Simulation summary

* clean Rh(111) surface, surface Rh atom (bonded to 9 Rh, and to Cl of the adsorbate; 0.1 Å above the adsorbate-free surface's top heavy atom; one of 6 alike) beside reacted Cl2 (split into 2 × Cl (on Rh)), at a coverage of 1.01/nm²: RPBE ΔSCF on r²SCAN+rVV10 geometries (remark: other products may be lower) Rh 3d5/2 XPS peak position on a Fermi-referenced binding-energy scale calibrated with one measured line 306.87 eV, XPS chemical shift of Rh 3d5/2 from the substrate component -0.35 eV
* methylated amorphous SiO2 (a model of SiOCH), with 2.8 Si-CH3 and 1.4 OH per nm², carrying the product of O-H* + Ru(EtCp)2 → O-Ru(EtCp)* + EtCpH, reaction Ru(EtCp)* + H2 → RuH(EtCp)* + H* (with that H on an atom that held the fragment), 1.45 nm² cell, gas at 10 Pa: transition-state theory on optB88-vdW//r²SCAN+rVV10 (remark: not checked against measurements; one patch of a glass that a learned potential made; the precursor's own reaction is doubtful; the product can fall back, so it assumes a further step that takes 1 s; the slab may have a lower form) base-10 logarithm of the per-site net rate in s⁻¹ at 150 °C, assuming no competing reactions -17.9, base-10 logarithm of the per-site net rate in s⁻¹ at 250 °C, assuming no competing reactions -16.4, base-10 logarithm of the per-site net rate in s⁻¹ at 350 °C, assuming no competing reactions -15.4, base-10 logarithm of the per-site net rate in s⁻¹ at 450 °C, assuming no competing reactions -14.7